DFT results

We ran LDA on wurtzite GaN with Sc on 16.7% of the cation sites (stress-free, one quasi-random Ga40Sc8N48 cell, uniform polarization reversal through the layered hexagonal structure) and found that its spontaneous polarisation along c, taken as half the switched charge is 128.5 μC/cm². We ran LAK on r2SCAN geometries on an O atom (bonded to 4 In; 3.58 Å from the defect) at interstitial H (charge -1; as a hydroxyl; nearest metals In at 2.6 Å, In at 2.6 Å, In at 2.6 Å, In at 2.7 Å and In at 3.4 Å) in a-InGaZnO (In:Ga:Zn = 10:1:1) (remark: such values missed their lab check; a learned potential made the glass; it may ionize in a larger cell; metals trap two of the electrons, and in HSE06 such forms are almost never as stable as charge +1) and found that its ¹⁷O quadrupolar coupling constant C_Q is 3.42 MHz. We ran ωB97M-V//ωB97X-D3(BJ) on the gas-phase dissociative electron attachment e⁻ + Ga(NEt2)2 → Ga(NEt2) + NEt2⁻ (remark: not checked against measurements) and found that its thermodynamic threshold (T = 0 K) is 0.29 eV. When C at the coincidence heterointerface of Rh(111) on Si-terminated 3C-SiC(111) (one solute per 0.75 nm² of interface, lattice-matched at 4:3 surface cells with a 30° twist, mismatch strain of 0.7% and 0.7% taken up by SiC) is calculated with r2SCAN (remark: not checked against measurements; an idealized interface, with no sites tried inside the SiC), the minimum segregation energy over all sites, relative to an interstitial site in bulk Rh (negative if bound) is -0.39 eV.